DFT results

Crystal	Symmetry	System	Method	Remark	Result
SiOCH, modeled as methylated amorphous SiO2 with 2.8 Si-CH3 and 1.4 OH per nm²	-	inhibitor layer of FC6H4NH2 (bound by FC6H4NH2 → C6H5NF* + H*, opening a bond of the surface), inhibitor coverage 0.7 nm⁻² (molecules), 1.45 nm² cell	r2SCAN+rVV10	one patch of a glass that a learned potential made; the slab may have a lower form; this layer may not form	HOMO level of the slab relative to vacuum -5.46 eV; E_CBM − E_vac of the slab -1.61 eV
Si(100)-(2×1), with one H on each dimer atom	-	etch step (*Ge)(*Si)(*SiH)SiF + HF(g) → (*Ge)(*SiH)SiF2 + *SiH (HF breaking the Si-Si back bond; Ge in place of one of the site's Si neighbours), 1.18 nm² cell	r2SCAN+rVV10	-	silicon-fluorine distance in the transition-state geometry, for the bond that forms 1.95 Å; silicon-hydrogen distance in the transition-state geometry, for the bond that forms 1.91 Å; r(F-H) at the TS, bond broken 1.07 Å; Si-Si distance at the transition state, a bond that the reaction breaks 2.74 Å; ω_imag at the TS, lower bound on its absolute value 507 cm^-1
Heusler Pd2HfAl	-	after r2SCAN structural relaxation	LAK	the lattice has imaginary phonons at 295 K in one or more functionals	ρ₀λ product (constant mean free path approximation) 11.9 ×10⁻¹⁶ Ω m²
wurtzite zinc(II) oxide	#186	N_O, charge 0, spin 1/2, about Cs symmetry, nucleus: O with 4 Zn at 1.98 to 1.99 Å, 3.14 Å from the atom with the most spin	DD-PBE0 on HSE06 geometries	its structure isn't quite that of the measured centre	¹⁷O isotropic hyperfine coupling constant -11.6 MHz; ¹⁷O anisotropic HFCC A_aniso (A∥ = A_iso + 2A_aniso) -8.19 MHz; CQ(¹⁷O) -0.83 MHz; spin-up minus spin-down electron count in the atom's Voronoi cell 0.046 electrons
MgO	Fm-3m	Cr on Mg's site, in its lowest form at each charge	HSE06	the supercell may bias an open shell's anisotropy; not checked against measurements	variation in defect formation energy with Fermi level at the top of the valence band, charge state +2, isotropic volume change of -1.5% 13 meV; variation in defect formation energy with Fermi level at the top of the valence band, charge state +2, isotropic volume change of +1.5% -13 meV; strain-induced change in formation energy of the defect in charge state +2 with the Fermi level at the valence band maximum, most favourable orientation, (001) biaxial strain of -2% 99 meV; strain-induced change in formation energy of the defect in charge state +2 with the Fermi level at the valence band maximum, most favourable orientation, (001) biaxial strain of +2% 12 meV; strain-induced shift in formation energy for the lowest-energy defect orientation, uniaxial stress along [110], -1% strain, q = +2, EF = E_VBM 67 meV; strain-induced shift in formation energy for the lowest-energy defect orientation, uniaxial stress along [110], +1% strain, q = +2, EF = E_VBM 83 meV
NH3-assisted hydrolysis of the Ge–Ge bond in the germanium cluster model GeH2(GeH3)-GeH3 in aqueous solution	-	reactants plus 3 explicit H2O, etchant conc. 1 M, direct non-adduct route	ωB97M-V/SMD//B3LYP-D4	this method missed its lab check; the change with temperature is unreliable; ωB97M-V's barriers for Ge and SiGe are far above those from measured etch rates	largest free energy barrier at 80 °C measured from the reactants or any preceding minimum 155.4 kJ mol⁻¹; log10 of the reaction rate per bond in 1/s from the Eyring equation at 80 °C with 1 M etchant -10.1
a vacancy of Sn in free-standing monolayer 1T-SnS2	-	-	HSE06	a charge is only barely stable; such values missed their lab check	transition level ε(2−/−) measured from the VBM 2.42 eV; transition level ε(2−/−) measured down from the CBM 0.10 eV; ε(-1/-2) vs. vacuum -5.02 eV
isolated neutral Ar–I diatomic system	-	lowest-energy state found, with respect to the isolated atoms	scalar-relativistic CCSD(T)	not checked against measurements	interatomic potential at 1.5 Å 29.36 eV; interatomic potential at 1.6 Å 21.00 eV; interatomic potential at 1.8 Å 11.09 eV; interatomic potential at 2 Å 5.821 eV; interatomic potential at 2.2 Å 3.010 eV; interatomic potential at 2.4 Å 1.525 eV
the aqueous oxidation of the Si-C bond of Si(OH)3-CH3 (a cluster model of a low-k organosilicate) by H2SO5	-	3 further explicit waters, etchant at 1 mol/L, its parts already together, multistep oxidation	ωB97M-V/SMD//B3LYP-D4	this method missed its lab check; probably too high, as this functional overestimates saddles with a long O-O bond	largest free energy barrier at 25 °C measured from the reactants or any preceding minimum 162.0 kJ mol⁻¹; log10 of the pseudo-first-order Eyring rate constant per bond in s⁻¹ at 25 °C and 1 mol/L preassociated etchant -15.6
CO adsorbed on bare α-MoO3(010)	-	coverage 0.77 per nm², reacted: CO2 (with O from the surface, unbound)	r2SCAN+rVV10	other products may be lower	reactive adsorption energy from the gas (negative if exothermic) -0.48 eV
interstitial N2 molecule in amorphous In-Ga-Zn oxide (In:Ga:Zn = 3:2:1)	-	at a site next to a void, relaxing in charge state 0 to molecular N2 with one N not bonded to any metal and the other bonded to In at 2.63 Å, Fermi level at the CBM, relative to N2 gas	HSE06	a learned potential made the glass; not checked against measurements; without dispersion; one site in one model	E_form, charge state 0 1.28 eV
gaseous CH2CH2SH	-	-	ωB97X-D3(BJ)	-	molecular dipole moment 1.39 D
bare copper(111) versus amorphous SiO2, OH coverage 4.1 nm⁻²	-	initial uptake of bis(cyclopentadienyl)dimethylhafnium after the inhibitor (dimethylamino)trimethylsilane (100 Pa; a layer with a one-molecule gap in each cell wherever it stays), 10 Pa precursor partial pressure	transition-state theory on r2SCAN+rVV10 (no better than guessing on published processes)	this method missed its lab check on sticking probabilities; first steps on ideal surfaces, not a film's selectivity; one patch of a glass that a learned potential made; the limits are for a further step that takes 1 s or no time; the slab has a lower form; this approach missed its lab check on selectivity; uptake on Cu(111) may be too high; uptake on SiO2 is rough	lower bound on log10 of the ratio of uptake rates, Cu(111) to SiO2, at 150 °C 2.3; lower bound on log10 of the ratio of uptake rates, Cu(111) to SiO2, at 250 °C 0.7; maximum log10 ratio of uptake rates, Cu(111) over SiO2, at 150 °C (upper bound) 7.1; maximum log10 ratio of uptake rates, Cu(111) over SiO2, at 250 °C (upper bound) 5.8
rhombohedral LaAlO3	R-3c	interstitial Pt	r²SCAN	-	Bader charge of the Pt atom in charge state +3 0.88 e; Bader charge of the Pt atom in charge state +2 0.77 e; Bader charge of the Pt atom in charge state 0 -0.20 e
amorphous ZrO2 on amorphous Al2O3	-	Al atom (bonded to 4 O at 1.71 to 1.85 Å; 2.7 Å from the defect's centre; 4.4 Å into the amorphous Al2O3 from the interface) at an O vacancy (charge +2; 5.2 Å into the amorphous Al2O3 from the interface) in a stack	HSE06	one small model of the interface; includes a wider rearrangement of the stack	Al IAO charge (ground state) 1.38 e
aqueous-phase [Ni(C4H5O6)(H2O)4]+	-	octahedral, triplet, ligand bound by 1 alcohol OH and 1 carboxyl O, protonated at alcohol O, carboxyl O and coordinated alcohol O; ligand, in any protonation state: L-tartrate	B3LYP-D4/C-PCM with no outer waters	-	length of the O–H bond to the most positive H atom 0.972 Å; E_ZPE 532.7 kJ mol⁻¹; ligancy of Ni 6
the reaction RhH(PF3)4* → RhH(PF3)3* + PF3* on Rh(111)	-	-	optB88-vdW//rev-vdW-DF2	the same calculation in rev-vdW-DF2 missed its lab check; no saddle was found on the path	top of the proposed energy profile, with the gas-phase reactant as the zero of energy -1.31 eV
O(2×2)/Ru(0001) surface with hcp-site O at 1/4 ML coverage	-	C atom (bonded to H, 2 C and Mg, and to Ru of the surface) of intact adsorbed MgCp2, at a coverage of 0.99/nm²	PBEsol ΔSCF on r2SCAN+rVV10 geometries	not checked against measurements; partly dissociated, with a bond stretched by over 18%	core-level C 1s binding-energy shift (relative to C bonded to H, 2 C and Mg in gaseous MgCp2, after adding the adsorbate-free surface's work function) -0.80 eV
wurtzite ZnO with Be on 25% of the cation sites	-	stress-free, one quasi-random Zn36Be12O48 cell	r2SCAN+rVV10	-	average Bader charge per Zn atom 1.28 e; average Bader charge per Be atom 1.76 e; average Bader charge per O atom -1.41 e
reaction Al(N(CH3)2)2(Me-amd)* → Al(N(CH3)2)2* + Me-amd* on Al-terminated θ-CuAl2(001)	-	Me-amd: N,N'-dimethylacetamidinate	RPBE//rev-vdW-DF2	this method puts whole depositions too far uphill	ΔE_rxn (species adsorbed separately) -1.03 eV
β-Ga2O3	C2/m	Ge on Ga's site next to interstitial O, charge +1, on the Ga site with 6 O at 1.94 to 2.08 Å and the O site with 3 Ga at 1.84 to 1.94 Å	r²SCAN	-	QTAIM charge of a single O atom 0.9 Å away from the defect centre -0.67 e; mean Bader charge on the 2 O atoms in the lower-valued of 2 groups at 2.0 Å from the defect centre -1.29 e; O QTAIM charge (single atom, 2.0 Å from the defect centre, higher-valued of 2 site types there) -0.72 e; QTAIM charge of a single O atom 2.2 Å away from the defect centre -1.30 e; QTAIM charge of a single O atom 2.3 Å away from the defect centre -1.29 e; QTAIM charge of a single O atom 2.8 Å away from the defect centre -1.31 e
gaseous NHF⁺	-	singlet, cation of: fluorohydridonitrogen	ωB97X-D3(BJ)	a ground state's spin is unsure	net Hirshfeld charge on the N atom 0.42 e; net Hirshfeld charge on the H atom 0.28 e; net Hirshfeld charge on the F atom 0.30 e
the gas-phase dissociation CF2Cl2⁺ → CFCl2 + F⁺	-	-	ωB97M-V//ωB97X-D3(BJ)	not checked against measurements	reaction energy for dissociation at 0 K 10.78 eV
crystalline Si3Ge (P-4m2) with 7.5×10²⁰ cm⁻³ of Al impurities at 6.25% Ge-site occupancy	-	chemically ordered alloy, periodic neutral impurities, r2SCAN lattice of the undoped host, spin-orbit coupling neglected	r²SCAN	not checked against measurements	ratio of doped to pristine band group velocity at the Fermi level, with supercell folding corrected for 0.98; spectral weight of the unfolded band at the Fermi surface 92 %; site-projected band weight on Al (Fermi surface) 3.1 %; band weight on replaced host atom (undoped, at FS) 2.1 %
boron nitride (BN)	#216	vacancy Frank partial, 1/3⟨111⟩ partial dislocation, line along ⟨110⟩, fault in the (111) plane, core configuration of lowest energy found, periodic dipoles with 12 Å between cores	r²SCAN	not checked against measurements; the cell has little or no gap, so it may not be converged; a split core, whose energy depends on the cell	average dislocation core energy of the B-core and N-core dislocations, core cutoff radius b 2.904 eV/Å; average line energy of the B- and N-terminated dislocation cores, sum of core, elastic strain and fault terms 3.646 eV/Å
gaseous GaEt2⁺	-	singlet, cation of: diethylgallium	ωB97X-D3(BJ)	-	Ga–C distance (center to ligand) 1.922 Å; ∠C–Ga–C 179 °
amorphous indium gallium zinc oxide with an atomic ratio of In:Ga:Zn = 1:4:1	-	Ga atom (bonded to 4 O at 1.81 to 1.94 Å), melt-quench model no. 1, without defects	r²SCAN	such values missed their lab check; a learned potential made the glass	⁷¹Ga C_Q 25.9 MHz; electric field gradient asymmetry parameter 0.41
the reaction SiF* + H* → HF* + Si* on Si-terminated TaSi2(10-12)	-	-	r2SCAN+rVV10//rev-vdW-DF2	the same calculation in rev-vdW-DF2 missed its lab check	reaction barrier referenced to the separately adsorbed reactants 2.33 eV
Gd-doped α-PbO2-type TiO2 (2 Gd_Ti + 1 V_O per 16 f.u.)	-	lowest in energy of the arrangements tried, cell shape and volume relaxed	GGA-PBEsol	the same calculation in r2SCAN+rVV10 missed its lab check; the rutile cell is partly reconstructed; the rutile cell can't hold a distortion that may lower it; the α-PbO2-type cell is partly reconstructed; these methods wrongly put other TiO2 phases below rutile; the α-PbO2-type cell's phonons weren't tested	energy difference ΔE relative to the rutile structure -63.1 meV per formula unit
vacant S site near the amorphous HfO2/monolayer WS2 interface	-	1.5 Å into the monolayer WS2 from interface 1, total charge +1, reaction: H in the S vacancy → the vacancy + H on a nearby anion	r2SCAN+rVV10 + harmonic transition-state theory	one path at one site in one model; only H's modes are counted; no tunnelling; not checked against measurements	H/D KIE for the forward step at 125 °C 1.1; H/D KIE for the forward step at 400 °C 1.2; hydrogen-to-deuterium isotope effect on the backward reaction rate at 125 °C 3.3; hydrogen-to-deuterium isotope effect on the backward reaction rate at 400 °C 2.2
β-Si3N4(0001) with 6.0 NH2/nm² and 6.0 NH/nm²	-	band of the scissor of NH2 bonded to Si (3 modes per cell) at the reacting site after the step N-H* + SiMe3(NMe2) → N-SiMe2(NMe2)* + CH4, lateral cell size 1.5 nm²	GGA-PBEsol	such values missed their lab check in r2SCAN+rVV10; the product may have lower forms	ω_harm (intensity-weighted mean) 1444 cm^-1
transition state for the gas-phase ligand-exchange reaction SnCl4 + Al(CH3)3 → Sn(CH3)Cl3 + Al(CH3)2Cl	-	on the singlet surface	ωB97X-D3(BJ)	-	breaking tin–chlorine bond distance 2.34 Å; MBO of the breaking Sn–Cl bond 0.82; breaking aluminum–carbon bond distance 2.00 Å; MBO of the breaking Al–C bond 0.88; length of the forming Sn–C bond 2.92 Å; Mayer bond order (MBO) of the Sn–C bond being formed 0.23